r2SCAN+rVV10 on rescaled rev-vdW-DF2 geometries predicts that subsurface H_i beneath Si/Ti-terminated TiSi(210) (axes b < c < a, the most weakly bound atom of an adsorbed layer of 10.3 H atoms/nm² (10 per cell), with the others left on the surface, most stable site up to 2.15 Å deep) (remark: the same calculation in rev-vdW-DF2 missed its lab check on pure metals) has an E_rel with respect to H_ads of 0.00 eV. r2SCAN+rVV10 on rescaled rev-vdW-DF2 geometries gives subsurface H interstitial in TiN(100) (H adlayer at 9.8 at./nm² (7 at./cell), most weakly held atom buried at its energetically preferred site no more than 2.15 Å down, rest of the layer still on the surface) (remark: the same calculation in rev-vdW-DF2 missed its lab check on pure metals; metastable, as a structure with two adatoms bonded lies lower; reference state: metastable, as a structure with two adatoms bonded lies lower) an E_rel with respect to H_ads of 0.99 eV. rev-vdW-DF2 predicts that Ru(10-10) with subsurface interstitial H (H adlayer at 10.1 at./nm² (7 at./cell), most weakly held atom buried at its energetically preferred site no more than 2.15 Å down, rest of the layer still on the surface) (remark: this method missed its lab check on pure metals) has an E_rel with respect to H_ads of 0.90 eV.